Computed values

bilayer of a-Al2O3 on top of a-InGa3Zn2O8, Ga atom (bonded to 4 O at 1.81 to 1.89 Å; 2.4 Å from the defect's centre; 0.4 Å into the amorphous InGa3Zn2O8 from the interface) at an O vacancy (charge +2; 0.2 Å into the amorphous InGa3Zn2O8 from the interface) in a stack / r²SCAN ΔSCF on HSE06 geometries (remark: atoms' shifts narrowly missed their lab check; one small model of the interface; includes a wider rearrangement of the stack) / gallium 2p binding energy minus its average over the interior of the amorphous InGa3Zn2O8 lacking the defect 0.58 eV
polar orthorhombic (Pca2_1) HfO2, Mg on 3.12% of cation sites, compensating O vacancies on 1.56% of O sites, uncompensated O vacancies on 1.56% of O sites, zero external stress, random alloy modelled by one Hf31MgO62 SQS / LDA (remark: not checked against measurements) / a-axis lattice parameter 5.169 Å / b lattice parameter 4.970 Å / cell length c 5.001 Å
α-alumina [R-3c, no. 167], complex of Cl substituting for O and Cl substituting for O, charge +1, spin 1/2, about C1 symmetry, nucleus: O with 4 Al at 1.80 to 2.01 Å, 1.8 Å from the atom with the most spin / HSE06 (remark: this charge is never the stable one) / ¹⁷O isotropic hyperfine coupling constant -58.3 MHz / anisotropic ¹⁷O hyperfine coupling constant b (A∥ = a + 2b) -5.31 MHz / integrated spin magnetization in the atom's Voronoi volume 0.038 electrons / net s-electron spin within the atom's projector augmented-wave sphere 0.006 electrons / l = 1 component of the spin population in the atom's PAW sphere 0.021 electrons
a shorted capacitor of polar (Pca21) Hf0.5Zr0.5O2 (001) between W(110) electrodes, 8 cation planes thick, ordered alloy, bcc W strained to fit the film, abrupt single-domain model, polarization counted from cubic fluorite, with Hf in place of all the outermost cations at its top interface, polarized away from the top interface / PBEsol on r²SCAN+rVV10 geometries (remark: not checked against measurements) / normal component of the electric field within the film (negative if directed against the polarisation) 3.0 MV/cm